## Ga₂Al₂PSb₃ (Pmm2, #25)
DFT-PBEsol results
ΔHf: -0.18 eV atom⁻¹

## Ga₅PN₂Sb₂ (R3m, #160)
PET-OMAD-S (machine-learned potential) results
ΔHf: 0.04 eV atom⁻¹

## Hf₄SbC₂As (P6̄m2, #187)
DFT (LDA) results
ΔHf: -0.97 eV atom⁻¹

## Ga₄BAs₅ (R3m, #160)
DFT-PBEsol results
ΔHf: -0.13 eV atom⁻¹

## ZrPd2Zn3 (P4mm)
MACE-MPA-0 (machine-learned potential) results
ΔHf: -0.45 eV atom⁻¹

## NbRuPtPd (Pmmm, #47)
RPA@r2SCAN results
ΔHf: -0.45 eV atom⁻¹

## VTaCSe₂ (P3m1, #156)
r2SCAN+rVV10 results
ΔHf: -0.84 eV atom⁻¹

## Y2TeSe3 (P-4m2)
vdW-DF-cx results
ΔHf: -1.55 eV atom⁻¹

## CsLuO₂ (P6₃/mmc, #194)
WC results
remark: doubtful: it includes the strain energy of another functional's geometry
ΔHf: -2.86 eV atom⁻¹

## CaMgSe₂ (Cmcm, #63)
SevenNet-0+D3(BJ) (machine-learned potential) results
ΔHf: -1.61 eV atom⁻¹

## LaLuS₃ (Pnma, #62)
DFT-PBEsol results
ΔHf: -2.17 eV atom⁻¹

## CsScTe₂ (R3m, #160)
vdW-DF-C09 results
remark: doubtful: it includes the strain energy of another functional's geometry
ΔHf: -1.37 eV atom⁻¹

## Ga₅P₂AsBi₂ (C2, #5)
r2SCAN+SOC results
ΔHf: -0.24 eV atom⁻¹

## Hf4ZrTiSn2 (I4/mmm)
PET-OMat-S (machine-learned potential) results
ΔHf: -0.26 eV atom⁻¹

## Sc₃As₂S (Immm, #71)
DFT (LDA) results
ΔHf: -1.77 eV atom⁻¹

## MgPb₂Sn₂S₅ (Imm2, #44)
WC results
remark: doubtful: it includes the strain energy of another functional's geometry
ΔHf: -0.66 eV atom⁻¹

## Ti₃AlB (Pm3̄m, #221)
DFT (LDA) results
ΔHf: -0.41 eV atom⁻¹

## Al₂B₂SbAs₃ (Cm, #8)
MACE-MPA-0 (machine-learned potential) results
ΔHf: 0.06 eV atom⁻¹

## HfPt7 (Fm-3m)
DFT (r2SCAN) results
ΔHf: -0.54 eV atom⁻¹

## Sc3N2 (R-3m)
DFT-PBEsol results
ΔHf: -1.67 eV atom⁻¹

## Sb2Te (P4/nmm)
DFT (LDA) results
remark: doubtful: it includes the strain energy of another functional's geometry
ΔHf: 0.19 eV atom⁻¹

## SrNiSi₂ (R3m, #160)
hybrid DFT (HSE06) results
ΔHf: -0.50 eV atom⁻¹

## ScWF₆ (Fm3̄m, #225)
DFT-PBEsol results
ΔHf: -2.79 eV atom⁻¹

## LiSc2BiO6 (R3)
DFT-PBEsol results
ΔHf: -2.40 eV atom⁻¹